{"formula": "IrP3O9", "sg": "Cc", "xc": "r2SCAN shifted to the HSE06 gap", "onset of direct absorption at 1 per μm [eV]": 4.41, "calculated onset above band gap [eV]": 0.11, "onset of direct absorption at 10 per μm [eV]": 4.76, "direct absorption at 589 nm [per μm]": 0.00, "efficiency of an ideal solar cell 0.5 μm thick by direct absorption [%]": 0.0}
{"formula": "monoclinic C9H6O4", "sg": "#14", "xc": "r2SCAN+rVV10 shifted to the HSE06 gap", "onset of direct absorption at 1 per μm [eV]": 3.84, "calculated onset above band gap [eV]": 0.11, "onset of direct absorption at 10 per μm [eV]": 4.12, "direct absorption at 589 nm [per μm]": 0.00, "efficiency of an ideal solar cell 0.5 μm thick by direct absorption [%]": 0.2}
{"formula": "monoclinic AuPCl4", "sg": "#14", "xc": "r2SCAN+rVV10 shifted to the HSE06 gap", "onset of direct absorption at 1 per μm [eV]": 3.06, "calculated onset above band gap [eV]": 0.07, "onset of direct absorption at 10 per μm [eV]": 3.12, "direct absorption at 589 nm [per μm]": 0.00, "efficiency of an ideal solar cell 0.5 μm thick by direct absorption [%]": 3.8}
{"formula": "orthorhombic MnSbO4", "sg": "#65", "xc": "r2SCAN+U shifted to the HSE06 gap", "onset of direct absorption at 1 per μm [eV]": 3.50, "calculated onset above band gap [eV]": 0.08, "onset of direct absorption at 10 per μm [eV]": 4.91, "direct absorption at 589 nm [per μm]": 0.00, "efficiency of an ideal solar cell 0.5 μm thick by direct absorption [%]": 1.2}
{"formula": "orthorhombic ZnBeI4", "sg": "#23", "xc": "r2SCAN shifted to the HSE06 gap+SOC", "onset of direct absorption at 1 per μm [eV]": 4.21, "calculated onset above band gap [eV]": 0.48, "onset of direct absorption at 10 per μm [eV]": 4.48, "direct absorption at 589 nm [per μm]": 0.00, "efficiency of an ideal solar cell 0.5 μm thick by direct absorption [%]": 0.0}
{"formula": "triclinic K2AgAcF8", "sg": "#2", "xc": "r2SCAN shifted to the HSE06 gap", "onset of direct absorption at 1 per μm [eV]": 2.96, "calculated onset above band gap [eV]": 0.02, "onset of direct absorption at 10 per μm [eV]": 4.27, "direct absorption at 589 nm [per μm]": 0.00, "efficiency of an ideal solar cell 0.5 μm thick by direct absorption [%]": 4.2}
{"formula": "triclinic C12H10ClN3O4", "sg": "#2", "xc": "r2SCAN+rVV10 shifted to the HSE06 gap", "onset of direct absorption at 1 per μm [eV]": 3.07, "calculated onset above band gap [eV]": 0.04, "onset of direct absorption at 10 per μm [eV]": 4.09, "direct absorption at 589 nm [per μm]": 0.00, "efficiency of an ideal solar cell 0.5 μm thick by direct absorption [%]": 3.6}
{"formula": "trigonal ordered Ba1.5Ca0.5PbO3", "sg": "#164", "xc": "r2SCAN shifted to the HSE06 gap", "onset of direct absorption at 1 per μm [eV]": 3.67, "calculated onset above band gap [eV]": 0.47, "onset of direct absorption at 10 per μm [eV]": 3.78, "direct absorption at 589 nm [per μm]": 0.00, "efficiency of an ideal solar cell 0.5 μm thick by direct absorption [%]": 0.6}